Computed values

[optB88-vdW//rev-vdW-DF2] conversion of adsorbed CH2C(CH)CH2 and adsorbed oxygen into adsorbed CH2C(C)CH2 and adsorbed OH on Ru(0001) (remark: the same calculation in rev-vdW-DF2 missed its lab check): activation barrier with respect to the separately adsorbed reactants = 1.52 eV
[optB88-vdW//rev-vdW-DF2] surface step H2O* + I* → HI* + OH* on the Al/Sc-terminated (111) face of Al3Sc (remark: the same calculation in rev-vdW-DF2 missed its lab check): activation barrier with respect to the separately adsorbed reactants = 0.89 eV
[optB88-vdW//rev-vdW-DF2] the reaction MoO2F2* + H* → MoO2F* + HF* on Mo(110) (remark: the same calculation in rev-vdW-DF2 missed its lab check; only an estimate, as no saddle converged): activation barrier with respect to the separately adsorbed reactants = 1.98 eV
[optB88-vdW//rev-vdW-DF2] reaction MoCp2* + H* → Mo(Cp)* + CpH* on Mo/Si-terminated tetragonal MoSi2(110) (remark: the same calculation in rev-vdW-DF2 missed its lab check; the saddle is only one stage's, and another may be higher; DFT didn't follow the whole path): activation barrier with respect to the separately adsorbed reactants = 1.33 eV
[RPBE//rev-vdW-DF2] reaction Ti(CH3)* + H* → Ti* + CH4* on Si-terminated C54-TiSi2(111) (remark: the saddle is only one stage's, and another may be higher; DFT didn't follow the whole path): activation barrier with respect to the separately adsorbed reactants = 0.39 eV
[RPBE//rev-vdW-DF2] elementary step TiI4* + AlCl3* → AlCl3I* + TiI3* on the Al-terminated (110) surface of γ-TiAl (remark: may include the slab's own magnetism; an adsorbed state has a lower form, perhaps behind a barrier; DFT didn't follow the whole path): activation barrier with respect to the separately adsorbed reactants = 0.37 eV
[r2SCAN+rVV10//rev-vdW-DF2] reaction Ir(MeCp)* + O* → Ir(cyclo[C(CH2)CHCHCHCH])* + OH* on Ir(111) (remark: the same calculation in rev-vdW-DF2 missed its lab check; the barrier may be too low, as DFT didn't follow the whole path): activation barrier with respect to the separately adsorbed reactants = 1.34 eV
[RPBE//rev-vdW-DF2] surface reaction C5H5* + O* → cyclo[CCHCHCHCH]* + OH* over Co(0001): activation barrier with respect to the separately adsorbed reactants = 1.43 eV